Simulation summary

1. InGaZnO₄ in the amorphous state, O atom (bonded to 1 In, 1 Ga and 2 Zn; to 1 In and 2 Zn without the defect; 3.66 Å from the defect) at interstitial H (charge -1; as a hydroxyl; nearest metals Zn at 2.6 Å, Zn at 2.7 Å, In at 2.7 Å, Ga at 3.1 Å and Ga at 3.3 Å): LAK on r²SCAN geometries (remark: such values missed their lab check; a learned potential made the glass; metals trap two of the electrons, and in HSE06 such forms are almost never as stable as charge +1; includes a lasting rearrangement of the glass) ¹⁷O NMR quadrupolar coupling parameter C_Q -2.06 MHz
2. diamond cubic Si (Fd-3m), Pt on Si's site, charge -1, spin 1/2, about C1 symmetry, nucleus: Si with 1 Pt at 2.31 Å and 3 Si at 2.31 to 2.41 Å, 2.31 Å from the atom with the most spin: HSE06 (remark: not the lowest state that a search found; the ground state is unsure; rough, as it's sensitive to the k-mesh; the isotropic part lacks core polarization) ²⁹Si isotropic hyperfine coupling constant 32.7 MHz, b(²⁹Si) (A∥ = a + 2b) 2.20 MHz